DFT results

tetragonal AgCu$_5$Zn$_4$ (110) (#123) (film thickness 6.2 Å) was studied in PET-OMAD-S (machine-learned potential) (remark: doubtful: the cells may differ in a second way, such as a distortion that only some of them made, so their differences needn't come from the stated change), where its surface energy equals 1.30 J/m².
NbVMo3 (Cmcm) was studied in PET-MAD-S 1.6 (machine-learned potential), where its shear modulus (Hill average) equals 71.04 GPa, its Young's modulus (Hill average) equals 186.7 GPa, its Poisson's ratio (Hill average) equals 0.314, its longitudinal speed of sound in a polycrystal equals 5.348 km/s, its transverse speed of sound in a polycrystal equals 2.785 km/s and its elastic Debye temperature equals 370.9 K.
CsCl-type VTc (110) (film thickness 8.5 Å) was studied in MACE-MPA-0 (machine-learned potential), where its surface energy equals 2.73 J/m².
orthorhombic PtPd$_5$Cu$_6$ (010) (#65) (film thickness 12.6 Å) was studied in HSE06 (remark: doubtful: it includes the strain energy of another functional's geometry), where its surface energy equals 1.42 J/m².